GaN, Cd-Ge pair (Cd_Ga–Ge_Ga), q = +1, S = 1/2, approximately C1 symmetry by PBEsol on HSE06 geometries → total spin-up minus spin-down population of the Cd atoms 0.04 electrons, total spin-up minus spin-down population of the Ga atoms 0.00 electrons, total spin-up minus spin-down population of the Ge atoms 0.00 electrons, total spin-up minus spin-down population of the N atoms 0.96 electrons